We ran PBEsol, with HSE06's band energies on In2MgSiP4 in I-42m (carriers: electrons) and found that its mobility of electrons along the most favourable axis, calculated with full matrix elements is 750 cm²/(V s), its electron mobility perpendicular to the c axis in a tetragonal, trigonal or hexagonal crystal is 750 cm²/(V s), its electron mobility μn parallel to c (tetragonal, trigonal or hexagonal symmetry) is 490 cm²/(V s), its electron weighted mobility μw (mobility × DOS mass^(3/2)) is 180 cm²/(V s), its momentum relaxation time τm of electrons is 100 fs and its n-type Seebeck coefficient magnitude predicted by that model for 10¹⁸ carriers/cm³ is 320 uV/K.

When GeO2 in Pa-3 (carriers: electrons) is calculated with PBEsol, with HSE06's band energies, the mobility of electrons along the most favourable axis, calculated with full matrix elements is 630 cm²/(V s), the electron weighted mobility μw (mobility × DOS mass^(3/2)) is 65 cm²/(V s), the momentum relaxation time τm of electrons is 81 fs, the n-type Seebeck coefficient magnitude predicted by that model for 10¹⁸ carriers/cm³ is 250 uV/K, the acoustic-phonon resistivity share ρac/ρ for electrons (nearest 5%) is 5 % and the conduction-band density-of-states mass from the HSE06 band structure is 0.22 m_e.